## the reaction Ru(PF3)2* → Ru(PF3)* + PF3* on Ru/Si-terminated CsCl-type RuSi(110) precovered with 14.4 Si per nm², 0.97 nm² cell
harmonic transition-state theory on rev-vdW-DF2 results
remark: this method missed its lab check on clean surfaces' barriers; an adsorbed state may be short-lived; the barrier may be too high, as the path starts above the reactants' lowest state; the surface itself rearranges
lg(k_rev/s⁻¹) at 300 °C, site-normalised, unit coverages: 1.4

## the reaction CH3CH2OH* → CH3CH2O* + H* on Rh(111) precovered with 1.9 (EtCp) per nm², 1.57 nm² cell
harmonic transition-state theory on RPBE//rev-vdW-DF2 results
lg(k_rev/s⁻¹) at 300 °C, site-normalised, unit coverages: 4.9

## surface reaction in which Ir(cod)(Cp)* and O* give Ir(cyclo[CH2CH2CHCHCH2CHCHCH])(Cp)* and OH* on an Ir(100) slab, cod: 1,5-cyclooctadiene
harmonic transition-state theory on RPBE//rev-vdW-DF2 results
remark: an adsorbate's ring lies on the surface, and has nearly left its metal
lg(k_rev/s⁻¹) at 300 °C, site-normalised, unit coverages: -12.0

## breakup of the adsorbed titanium complex Ti(cyclo[CCHCHCHCH])Cl3 into surface-bound TiCl3 and cyclo[CCHCHCHCH] fragments on Ti5Si3(0001) terminated by silicon and titanium
harmonic transition-state theory on optB88-vdW//rev-vdW-DF2 results
remark: the same calculation in rev-vdW-DF2 missed its lab check on barriers; the program warned about an electronic state
lg(k_rev/s⁻¹) at 300 °C, site-normalised, unit coverages: 5.2

## reaction C2* → 2 C* on Si-terminated HfSi(210) (axes b < c < a)
harmonic transition-state theory on RPBE//rev-vdW-DF2 results
remark: the surface itself rearranges; the saddle has no imaginary mode on a rigid slab
lg(k_rev/s⁻¹) at 300 °C, site-normalised, unit coverages: 7.6

## the reaction SiHCl3* → SiHCl2* + Cl* on Si-terminated TaSi2(10-12) precovered with 11.8 Si per nm², 1.53 nm² cell
harmonic transition-state theory on RPBE//rev-vdW-DF2 results
lg(k_rev/s⁻¹) at 300 °C, site-normalised, unit coverages: -6.9
reactive sticking coefficient at 300 °C (log10): -15.4

## Si2H6* dissociating to SiH3SiH2* + H* on Ni/Si-terminated NiSi(111) at 1.9 Me-amd/nm², 1.54 nm² cell, Me-amd: N,N'-dimethylacetamidinate
harmonic transition-state theory on RPBE//rev-vdW-DF2 results
remark: the layer rearranges into a higher form than its reference, and a lower one may exist; the search may have missed a lower arrangement of the layer; getting through the layer probably has a higher barrier
lg(k_rev/s⁻¹) at 300 °C, site-normalised, unit coverages: -5.5
log10 of the reactive sticking probability at 300 °C, assuming no blocking by the layer: -12.4

## reaction Al(CH3)* → Al* + CH3* on Al-terminated Al3Ta(110) precovered with 17.2 Al per nm², cell cross-section 1.4 nm^2
harmonic transition-state theory on rev-vdW-DF2 results
remark: this method missed its lab check on clean surfaces' barriers; the surface itself rearranges; the saddle has no imaginary mode on a rigid slab
lg(k_rev/s⁻¹) at 300 °C, site-normalised, unit coverages: 9.9

## reaction Ru(Cp)* → Ru(cyclo[CCHCHCHCH])* + H* on Al/Ru-terminated RuAl(110)
harmonic transition-state theory on r2SCAN+rVV10//rev-vdW-DF2 results
remark: the same calculation in rev-vdW-DF2 missed its lab check on barriers; an adsorbate's ring lies on the surface, and has nearly left its metal; the slab's lower magnetic state isn't used
lg(k_rev/s⁻¹) at 300 °C, site-normalised, unit coverages: 3.5

## surface reaction CO(ad) → C(ad) + O(ad) on Mo(110) with coadsorbed chlorine at 8.9 atoms/nm², cell cross-section 1.12 nm^2
harmonic transition-state theory on RPBE//rev-vdW-DF2 results
remark: the surface itself rearranges; the layer rearranges into a higher form than its reference, and a lower one may exist; the barrier may be too high, as the path starts above the reactants' lowest state
lg(k_rev/s⁻¹) at 300 °C, site-normalised, unit coverages: -10.6

## reaction Zr(CH3)* + H* → Zr* + CH4* on Al-terminated D023-ZrAl3(110)
harmonic transition-state theory on optB88-vdW//rev-vdW-DF2 results
remark: the same calculation in rev-vdW-DF2 missed its lab check on barriers; the saddle is only one stage's, and another may be higher; DFT didn't follow the whole path
lg(k_rev/s⁻¹) at 300 °C, site-normalised, unit coverages: 9.2

## the reaction Ta(CH3)2(NH3)Cl2* → Ta(CH3)2(NH2)Cl2* + H* on N-terminated ε-TaN(10-11)
harmonic transition-state theory on r2SCAN+rVV10//rev-vdW-DF2 results
remark: the same calculation in rev-vdW-DF2 missed its lab check on barriers; a bond is so stretched that an adsorbate may be little more than its pieces; further bonds break past the saddle
lg(k_rev/s⁻¹) at 300 °C, site-normalised, unit coverages: -6.5

## reaction Cu(hfac)(cod)* + H* → Cu(cod)* + Hhfac* on Al/Cu-terminated η2-CuAl(001) (axes b < c < a), Hhfac: hexafluoroacetylacetone (enol), cod: 1,5-cyclooctadiene, hfac: hexafluoroacetylacetonate
harmonic transition-state theory on optB88-vdW//rev-vdW-DF2 results
remark: the same calculation in rev-vdW-DF2 missed its lab check on barriers; a lower path, on which other bonds change too, may exist; the path's real top is probably higher; probably too high; only an estimate, as no saddle converged
lg(k_rev/s⁻¹) at 300 °C, site-normalised, unit coverages: 1.0

## SiHCl3(ads) → SiCl3(ads) + H(ads) on tetragonal WSi2(112) (Si termination, Si precoverage 14.5 nm⁻²), cell cross-section 1.24 nm^2
harmonic transition-state theory on RPBE//rev-vdW-DF2 results
remark: the surface itself rearranges; the search may have missed a lower arrangement of the layer
lg(k_rev/s⁻¹) at 300 °C, site-normalised, unit coverages: -4.8

## reaction SiH4* + Cl* → SiH3* + HCl* on Ru(0001) precovered with 5.9 Cl per nm², cell cross-section 1.02 nm^2
harmonic transition-state theory on r2SCAN+rVV10//rev-vdW-DF2 results
remark: the same calculation in rev-vdW-DF2 missed its lab check on clean surfaces' barriers; may be too fast, as any rise to the separated fragments isn't counted
lg(k_rev/s⁻¹) at 300 °C, site-normalised, unit coverages: 3.5

## SiH2Cl2* → SiH2Cl* + Cl* on Si-terminated PtSi(011) (b < a < c) with 17.7 Pt nm⁻² preadsorbed, cell cross-section 1.58 nm^2
harmonic transition-state theory on optB88-vdW//rev-vdW-DF2 results
remark: the same calculation in rev-vdW-DF2 missed its lab check on clean surfaces' barriers; an adsorbed state may be short-lived; the path may rise further; only an estimate, as no saddle converged; further bonds break past the saddle
lg(k_rev/s⁻¹) at 300 °C, site-normalised, unit coverages: 5.8

## elementary step Si2H6* → SiH3SiH2* + H* on the Si termination of tetragonal MoSi2(112) at 7.3 nm⁻² O precoverage, cell cross-section 1.24 nm^2
harmonic transition-state theory on rev-vdW-DF2 results
remark: this method missed its lab check on clean surfaces' barriers; the surface itself rearranges; the layer rearranges into a lower form than its reference; counts from the reactant's rearranged layer; may include a further rebuilding of the surface; a lower path may have been missed
lg(k_rev/s⁻¹) at 300 °C, site-normalised, unit coverages: 6.7

## chlorine loss from adsorbed SiH3Cl (SiH3Cl* → SiH3* + Cl*) on the Si-terminated C54-TiSi2(111) slab carrying 3.7 preadsorbed N(CH3)2/nm², cell cross-section 1.36 nm^2
harmonic transition-state theory on r2SCAN+rVV10//rev-vdW-DF2 results
remark: the same calculation in rev-vdW-DF2 missed its lab check on clean surfaces' barriers; the layer rearranges into a higher form than its reference, and a lower one may exist
lg(k_rev/s⁻¹) at 300 °C, site-normalised, unit coverages: 3.9
log10 of the reactive sticking probability at 300 °C, assuming no blocking by the layer: -8.3

## the reaction SiI3N(C(CH3)(NCH3))(CH3)* → Me-amd* + SiI3* on Co/Si-terminated CoSi2(110), Me-amd: N,N'-dimethylacetamidinate
harmonic transition-state theory on r2SCAN+rVV10//rev-vdW-DF2 results
remark: the same calculation in rev-vdW-DF2 missed its lab check on barriers; the saddle is mainly another motion than the bond's breaking; further bonds break past the saddle
lg(k_rev/s⁻¹) at 300 °C, site-normalised, unit coverages: -11.6
reactive sticking coefficient at 300 °C (log10): -2.2

## Si2H6* → SiH3SiH2* + H*, Co/Si-terminated CoSi(100), 0.6 iPr-dad nm⁻² precoverage, 1.56 nm² cell, iPr-dad: 1,4-diisopropyl-1,4-diazabutadiene
harmonic transition-state theory on r2SCAN+rVV10//rev-vdW-DF2 results
remark: the same calculation in rev-vdW-DF2 missed its lab check on clean surfaces' barriers; the slab's lower magnetic state isn't used
lg(k_rev/s⁻¹) at 300 °C, site-normalised, unit coverages: 4.2
log10 of the reactive sticking probability at 300 °C, assuming no blocking by the layer: 0.0

## the reaction Al(C2H5)(Cp)* → Al(Cp)* + C2H5* on Al-terminated Ni2Al3(10-11)
harmonic transition-state theory on r2SCAN+rVV10//rev-vdW-DF2 results
remark: the same calculation in rev-vdW-DF2 missed its lab check on barriers; the barrier may be far too high, as the path may not begin at the reactant's lowest pose
lg(k_rev/s⁻¹) at 300 °C, site-normalised, unit coverages: 5.0

## the reaction SiH2I2* → SiHI2* + H* on Si-terminated IrSi(011) (axes b < a < c) precovered with 4.4 PF3 per nm², 1.57 nm² cell
harmonic transition-state theory on optB88-vdW//rev-vdW-DF2 results
remark: the same calculation in rev-vdW-DF2 missed its lab check on clean surfaces' barriers; an adsorbed state may be short-lived; the barrier may be too low, as DFT didn't follow the whole path
lg(k_rev/s⁻¹) at 300 °C, site-normalised, unit coverages: 2.2

## surface reaction CHC_ads → CH_ads + C_ads at the Al/Co-terminated (110) surface of CoAl
harmonic transition-state theory on RPBE//rev-vdW-DF2 results
lg(k_rev/s⁻¹) at 300 °C, site-normalised, unit coverages: -1.6

## reaction SiH* → H* + Si* on Si-terminated Mo3Si(110) precovered with 8.9 C per nm², cell cross-section 1.35 nm^2
harmonic transition-state theory on RPBE//rev-vdW-DF2 results
remark: the surface itself rearranges; the layer rearranges into a higher form than its reference, and a lower one may exist; an adsorbed atom has sunk below the surface; an adsorbed state may be short-lived; the barrier may be far too high, as the path may not begin at the reactant's lowest pose; may include a further rebuilding of the surface
lg(k_rev/s⁻¹) at 300 °C, site-normalised, unit coverages: 3.6